## O-vacancy defect near the interface between Si4O5N2 and Si(001), 0.3 Å into the amorphous Si4O5N2 from interface 1, total charge 0, reaction: Si-Si + NH3 → Si-NH2 + H-Si
HSE06 results
remark: one path at one site in one model; an end point may not be fully relaxed; the path dips below its start; not checked against measurements
reaction energy ΔEr (EFS − EIS): -0.74 eV

## Si2N• center near the Si3N4/Si(001) interface, 1.6 Å into the amorphous Si3N4 from interface 1, total charge +1, reaction: among the atoms of N-H + H on an anion, a step that breaks Si-Si, N-H and N-H and forms Si-N, Si-H and N-H
HSE06 results
remark: one path at one site in one model; not checked against measurements
reaction energy ΔEr (EFS − EIS): -0.50 eV